DFT results

Sc3Rh2In3 (P-62m) | MS2 | volume: 19.5 Å3/atom
AuPS2 (Cm), +0.8% uniaxial strain along [001] | DD-RSH-CAM+SOC | calculated band-gap energy: 0.97 eV
orthorhombic Sr2K2AsPO8 (Amm2) | GGA-PBEsol | wavenumber of the lowest-lying optical phonon at the Brillouin zone centre (negative if imaginary): 60.58 cm⁻¹ | mean clamped-ion dielectric constant: 2.838 | mean long-wavelength refractive index: 1.685
LiRuF6 (P312), +2.4% biaxial strain in the (0001) plane | r²SCAN-L | net magnetization: 0.38 μB/atom
In2Al2GaN4As (Imm2) | SevenNet-l3i5 (machine-learned potential) | volume: 14.7 Å3/atom
tetragonal BaAuAl2Ge (I4mm) | DFT-LDA | mean density of states in a window of roughly ±0.2 eV centred on EF: 0.306 states/eV per atom
ZnAl3 (C2/m) | r2SCAN meta-GGA | volume: 15.7 Å3/atom
tetragonal AgCu5 (P4/mmm), 10 GPa | EAM (force field) | volume: 12.0 Å3/atom
tetragonal Hf2PdH2 (I4/mmm) | GGA-PBEsol | formation energy from the elements: -0.59 eV/atom
Ca4Au (Pm-3m), on the lattice of Ca4Ni | GGA-PBEsol | calculated band-gap energy: 0.00 eV
orthorhombic Mg6ZnSn (Amm2) | r2SCAN meta-GGA | ρ_calc: 3.203 g/cm^3 | avg. NN distance rNN: 3.034 Å | average distance from the Zn site to its 12 nearest neighbors: 3.098 Å
tetragonal FrInO2 (I-42d), uniaxial strain ∥ [100]: +2%, transverse dimensions constant | GGA-PBEsol | static εr: 15.0
NaAlSe2 (C2), +2.4% uniaxial strain along [010] | GGA-PBEsol | calculated minimum vertical band gap: 2.787 eV
orthorhombic Ba3Ti2O7 (Fmm2), uniaxial strain ε = -0.75% along [010] | rigid-ion Morse (force field) (remark: doubtful) | volume: 14.3 Å3/atom
orthorhombic RhCu5 (Cmmm), applied [100]–[001] shear of +5.4% | r2SCAN meta-GGA (remark: without LO-TO splitting) | ω_max(Γ): 270 cm⁻¹
orthorhombic BaCaZnBiAs (Cmc21) | r2SCAN meta-GGA | ρ_calc: 5.806 g/cm^3 | avg. NN distance rNN: 2.838 Å | a: 4.541 Å | b: 17.01 Å | c-axis length: 7.802 Å | average bond length from Bi to its 2 closest atoms: 2.919 Å